ωB97X-D3(BJ) predicts that the transition state of the gas-phase reaction Si(CH3)3(N(CH3)2) + Si(OCH3)(OSiH3)3 → Si(CH3)3(OCH3) + Si(OSiH3)3(N(CH3)2) (singlet path; second reactant: a molecular model of a methoxy group; surface modeled: silica) has a Si-N distance (breaking bond) of 2.04 Å, a Si-N Mayer bond order (breaking bond) of 0.61, a Si-O distance (breaking bond) of 1.85 Å, a Si-O Mayer bond order (breaking bond) of 0.69, a Si-O distance (forming bond) of 1.88 Å and a Si-O Mayer bond order (forming bond) of 0.61.
B3LYP-D4/C-PCM predicts that the second intermediate in the aqueous cleavage of the Si-N bond of Si(NHSiH3)3-NH2 (a cluster model of silicon nitride) by H2SO4 (3 further explicit waters, etchant at 1 mol/L, its parts already together, associative path; at this point: adduct) has a Si-N distance (bond to the leaving group) of 1.976 Å, a Si-O distance (new bond) of 1.813 Å and an angle between the new bond and the bond to the leaving group of 173 degrees.
B3LYP-D4/C-PCM gives the third transition state in the aqueous cleavage of the Si-N bond of SiF3-N(SiH3)2 (a cluster model of silicon nitride) by water (3 further explicit waters, in pure water, associative path; at this point: Si-N breaks) a Si-N distance (bond to the leaving group) of 2.318 Å and a magnitude of the imaginary frequency of 191 cm-1.
B3LYP-D4/C-PCM gives the second intermediate in the aqueous cleavage of the Si-N bond of Si(NH2)3-N(SiH3)2 (a cluster model of silicon nitride) by water (helped by HF) (3 further explicit waters, etchant at 1 mol/L, associative path; at this point: adduct) a Si-N distance (bond to the leaving group) of 1.765 Å, a Si-O distance (new bond) of 1.788 Å and an angle between the new bond and the bond to the leaving group of 94 degrees.
B3LYP-D4/C-PCM predicts that the third transition state in the aqueous cleavage of the Si-N bond of SiF-NH at a corner of the cage Si4(NH)6, whose other corners bear H (a cluster model of silicon nitride) by water (helped by H3PO4) (3 further explicit waters, etchant at 1 mol/L, associative path; at this point: H transfer) has a Si-N distance (bond to the leaving group) of 1.798 Å and a magnitude of the imaginary frequency of 770 cm-1.
B3LYP-D4/C-PCM gives the second transition state in the aqueous cleavage of the Si-N bond of Si(OH)3-NHSiH3 (a cluster model of silicon nitride) by acid hydrolysis with H3O⁺ (3 further explicit waters, etchant at 1 mol/L, associative path; at this point: H transfer) a Si-N distance (bond to the leaving group) of 1.965 Å and a magnitude of the imaginary frequency of 496 cm-1.
ωB97X-D3(BJ) gives the transition state of the gas-phase reaction Si(CH3)2(N(CH3)2)2 + Si(CH3)(OSiH3)3 → Si(CH3)3(N(CH3)2) + Si(OSiH3)3(N(CH3)2) (singlet path; second reactant: a molecular model of a methyl; surface modeled: a low-k organosilicate) a Si-N distance (breaking bond) of 1.98 Å, a Si-N Mayer bond order (breaking bond) of 0.60, a Si-C distance (breaking bond) of 2.47 Å, a Si-C Mayer bond order (breaking bond) of 0.32, a Si-C distance (forming bond) of 2.20 Å and a Si-C Mayer bond order (forming bond) of 0.66.
B3LYP-D4/C-PCM predicts that the Si(CH₂SiH₃)(OH)₂-NHSiH₃ cluster model of SiCN at the first transition state of silicon–nitrogen bond scission by HF₂⁻ in water (3 further explicit waters, etchant at 1 mol/L, associative path; at this point: Si-F forms) has a Si-N distance (bond to the leaving group) of 1.892 Å, a magnitude of the imaginary frequency of 159 cm-1, a Si-F distance (forming bond) of 2.430 Å and an angle between the forming bond and the bond to the leaving group of 166 degrees.